Task: estimate the r2SCAN result for an In atom (bonded to 5 O; 3.30 Å from the defect) at an O vacancy holding one H (charge +1; as H on metal; the missing O was bonded to 1 In and 2 Ga; nearest metals Ga at 1.8 Å, In at 2.0 Å, Ga at 2.7 Å, Zn at 3.2 Å and In at 3.3 Å) in a-InGaZnO (In:Ga:Zn = 2:1:1) (remark: not checked against measurements; a learned potential made the glass; without the cell's charged background, about 0.2 eV higher per unit of positive charge; with the core hole its sign may differ).
Answer: initial-state In 1s binding-energy shift (relative to its element's mean in the defect-free film) 0.06 eV and initial-state In 1s binding-energy shift (relative to the same atom without the defect) -0.10 eV

Q: What does ωB97M-V/SMD//B3LYP-D4 with 12 explicit outer waters give for [Fe(NH$_{3}$)(OH)(H$_{2}$O)$_{4}$]2+ (solvent: water) (octahedral sextet, five unpaired electrons)?
A: The total intrinsic atomic orbital charge on the outer waters is 0.54 e.

Task: estimate the LAK on r2SCAN geometries result for an O atom (bonded to 1 In, 1 Ga and 1 Zn; 2.73 Å from the defect) at interstitial H (charge +1; as a hydroxyl; nearest metals Zn at 2.2 Å, Zn at 2.5 Å, In at 2.6 Å, In at 2.8 Å and In at 2.8 Å) in a-InGaZnO (In:Ga:Zn = 1:1:2) (remark: such values missed their lab check; a learned potential made the glass).
Answer: quadrupole coupling C_Q of ¹⁷O 3.99 MHz

Q: What does ωB97M-V//ωB97X-D3(BJ) give for the reactant complex of the gas-phase ligand exchange MoH2Cp2 + AlI3 → MoHCp2I + AlHI2 (singlet) (remark: not checked against measurements)?
A: The enthalpy at 298 K relative to the separated reactants is -135.7 kJ/mol.

Task: estimate the HSE06 result for N on O's site next to N on O's site in monoclinic HfO2 in P21/c (charge +3, spin 1/2, on the O site with 3 Hf at a mean 2.08 Å and the O site with 3 Hf at a mean 2.08 Å, about C1 symmetry, nucleus: N with 1 N at 1.18 Å and 3 Hf at 2.33 to 2.84 Å, part of the defect and with the most spin, mean of 2 alike).
Answer: principal ¹⁴N hyperfine value (smallest in size) -15.2 MHz, principal ¹⁴N hyperfine value (middle in size) -15.9 MHz, principal ¹⁴N hyperfine value (largest in size) 50.3 MHz and core-polarization part of the isotropic ¹⁴N hyperfine coupling -20.9 MHz

Task: estimate the PBE0-D3(BJ) result for gaseous ScCl3(NH3).
Answer: dipole moment 5.55 D, HOMO energy -8.64 eV, calculated HOMO-LUMO gap 7.05 eV, zero-point energy 110.4 kJ/mol, standard entropy at 298 K 392 J/(mol K) and harmonic wavenumber of the strongest infrared band 434 cm-1

Q: What does transition-state theory on optB88-vdW//r2SCAN+rVV10 give for the reaction Mo(NMe2)4 → C8H23MoN4* + H* (by C-H scission; Mo(NMe2)4 = tetrakis(dimethylamido)molybdenum) at a full inhibitor layer of aniline (bound by aniline → C6H6N* + ½ H2; 2.6 per nm²), less one molecule per cell, on bare Mo(110) (1.54 nm² cell, gas at 10 Pa) (remark: not checked against measurements; its electronic state is in doubt; with estimated vibrations)?
A: The log10 of the rate constant of the reaction from the adsorbed state in s⁻¹ (250 °C) is 4.1.

Q: What does HSE06 give for a single Co atom adsorbed on a suspended h-BN monolayer?
A: The most stable charge with Fermi level in mid gap is 0.00 e, the highest stable charge is 1 e and the lowest stable charge is -1 e.

Task: estimate the r2SCAN result for wurtzite Al$_{0.67}$Sc$_{0.33}$N with Be on 8.33% of the cation sites and O on 8.33% of the anion sites (cell and ions relaxed to zero stress, single Al$_{28}$Sc$_{16}$Be$_{4}$N$_{44}$O$_{4}$ SQS cell) (remark: the same calculation in r2SCAN+rVV10 missed its lab check).
Answer: optical permittivity perpendicular to c 4.81 and optical permittivity along c 5.09

Task: estimate the CCSD(T)//ωB97X-D3(BJ) result for the gas-phase dissociative electron attachment e⁻ + SeMe(iPr) → SeMe⁻ + iPr (remark: not checked against measurements).
Answer: thermochemical threshold energy at 0 K 0.84 eV

Task: estimate the r2SCAN+rVV10//rev-vdW-DF2 result for CHCCHCCH* + O* → CHCCHCC* + OH* on Ru(0001) (remark: not checked against measurements).
Answer: reaction energy (each species adsorbed separately) 0.83 eV

Q: What does scalar-relativistic r2SCAN give for an isolated pair of neutral Fe and Kr atoms (lowest electronic state found)?
A: The highest occupied orbital energy (0.6 Å apart) is -5.91 eV, the highest occupied orbital energy (0.7 Å apart) is -5.19 eV, the highest occupied orbital energy (0.8 Å apart) is -5.68 eV, the highest occupied orbital energy (0.9 Å apart) is -5.72 eV, the highest occupied orbital energy (1 Å apart) is -4.85 eV and the highest occupied orbital energy (1.1 Å apart) is -4.98 eV.

Task: estimate the PBE0-D3(BJ) result for the gas-phase reaction Mo(NMe2)5 → MoH(NMe2)4 + MeN=CH2 (remark: not checked against measurements).
Answer: activation enthalpy at 298 K (one step) 135.6 kJ/mol and activation entropy at 298 K and 1 bar (one step) -1 J/(mol K)

Q: What does transition-state theory on rev-vdW-DF2//r2SCAN+rVV10 give for the reaction Ge2H6(g) → GeH3* + GeH3* (dissociative adsorption; the two halves go to facing atoms of two dimer rows) at whichever two nearby dimer atoms give the lowest path (bare Si and bare Si) on clean Si(001)-2×1 (2.36 nm² cell) (remark: r2SCAN+rVV10 missed its lab check on barriers; a state with two lone dangling bonds may have a lower, spin-polarized form)?
A: The log10 of the rate of crossing the barrier in s⁻¹ (from the gas at 1 Torr, per free site, 400 °C) is 1.7, the log10 of the rate of crossing the barrier in s⁻¹ (from the gas at 1 Torr, per free site, 600 °C) is 1.7, the log10 of the rate of crossing the barrier in s⁻¹ (from the gas at 1 Torr, per free site, 800 °C) is 1.8, the log10 of the rate of crossing the barrier in s⁻¹ (from the gas at 1 Torr, per free site, 1000 °C) is 1.9, the log10 of the rate constant of crossing the barrier in s⁻¹ (from the adsorbed state, 400 °C) is 8.1 and the log10 of the rate constant of crossing the barrier in s⁻¹ (from the adsorbed state, 600 °C) is 9.2.

Q: What does PBEsol give for vacancy-compensated Ba-doped ZrO$_{2}$ (monoclinic, P21/c) with 3.12% Ba on cation sites and 1.56% vacancies on O sites (epitaxially strained to the (001) plane of the polar phase at +3% biaxial strain, in its own lowest-energy orientation, single Zr$_{31}$BaO$_{63}$ SQS) (remark: not checked against measurements)?
A: The shortest edge of the pseudocubic cell is 5.120 Å, the middle edge of the pseudocubic cell is 5.204 Å and the longest edge of the pseudocubic cell is 5.434 Å.

Task: estimate the r2SCAN result for substitutional Te on the O site at the (11$\bar{2}$0) prismatic stacking fault in ZnO in P6$_{3}$mc, No. 186 (displacement vector 1/2[1$\bar{1}$01], charge state 0) (remark: not checked against measurements).
Answer: segregation energy (on the site nearest the fault plane, negative if bound) -0.632 eV

Task: estimate the rev-vdW-DF2 result for Rh(CH3NC(CH2)NCH3) adsorbed on Si-terminated MnP-type RhSi(011) (axes b < a < c) (remark: this method missed its lab check).
Answer: formation energy (against Rh(s), CH4(g), NH3(g) and H2(g)) 3.54 eV

Q: What does LAK on r2SCAN geometries give for a Zn atom (neighbours O at 1.88, 1.89 and 1.89 Å; nearest metal In at 3.08 Å; 2.48 Å from the defect) at an O vacancy (charge +1; the missing O was bonded to 1 In and 3 Zn; nearest metals In at 2.0 Å, Zn at 2.4 Å, Zn at 2.5 Å, Zn at 2.7 Å and Zn at 3.7 Å) in a-InGaZnO (In:Ga:Zn = 5:1:6) (remark: a learned potential made the glass; this form is never the stable one in HSE06)?
A: The net s spin on the atom (in its PAW sphere) is -0.003 electrons, the net p spin on the atom (in its PAW sphere) is 0.002 electrons and the net d spin on the atom (in its PAW sphere) is 0.010 electrons.

Q: What does ωB97M-V/SMD//B3LYP-D4 with no outer waters give for [Sn(CH$_{3}$N$_{5}$)(OH)(H$_{2}$O)$_{2}$]⁺(aq) (distorted seesaw, singlet, ligand bound by 1 ring N, protonated at ring N; ligand, in any protonation state: 5-aminotetrazolate)?
A: The HOMO energy is -9.573 eV, the LUMO energy (may be a diffuse state) is 0.623 eV, the continuum solvation energy is -305.2 kJ/mol and the dipole moment (about the center of mass) is 8.88 D.

Task: estimate the r2SCAN result for Si substituting for Al at the Σ11 (113)[1-10] symmetric tilt grain boundary in L12 Al3Sc (solute coverage 0.9 atoms/nm²).
Answer: shortest Si-Al distance 2.79 Å, shortest Si-Sc distance 2.80 Å, Bader charge of the Si solute -1.69 e and expansion normal to the boundary, relative to the clean one -0.01 Å

Task: estimate the PBE0-D3(BJ)/SMD//B3LYP-D4 with 12 explicit outer waters result for the aqueous equilibrium [CoF2(H2O)4]⁺ + F⁻ ⇌ [CoF3(H2O)3] + H2O (remark: the same calculation in ωB97M-V/SMD missed its lab check; the method's mean absolute error on like measurements is 2.2 log units).
Answer: log10 of the binding constant at 25 °C 1.6

Q: What does a collision-limit estimate on r2SCAN-D4//PBE0-D3(BJ) give for the gas-phase reaction SiMe3(NEtMe) → SiMe3 + NEtMe (remark: not checked against measurements)?
A: The log10 of an upper bound on the high-pressure rate constant in s⁻¹ (200 °C) is -19.6, the log10 of an upper bound on the high-pressure rate constant in s⁻¹ (300 °C) is -12.8 and the log10 of an upper bound on the high-pressure rate constant in s⁻¹ (400 °C) is -8.0.

Q: What does PBEsol + Boltzmann transport with a constant mean free path give for Lu$_{5}$Si$_{3}$ in P6$_{3}$/mcm, No. 193 (after r2SCAN structural relaxation) (remark: the same calculation in r2SCAN missed its lab check)?
A: The ordinary weak-field Hall coefficient at 295 K (negative if electron-like) (field along a) is -4.30 ×10⁻¹⁰ m³/C, the ordinary weak-field Hall coefficient at 295 K (negative if electron-like) (field along c) is -28.0 ×10⁻¹⁰ m³/C and the ordinary weak-field Hall coefficient at 295 K (negative if electron-like) (averaged over directions) is -12.2 ×10⁻¹⁰ m³/C.

Task: estimate the B3LYP-D4/C-PCM with no outer waters result for aqueous [Ni(C5H10NO2S)(H2O)3]⁺ (octahedral, triplet, ligand bound by 1 amine N, 1 carboxyl O and 1 thioether S; ligand, in any protonation state: L-methioninate).
Answer: highest harmonic wavenumber 3830 cm-1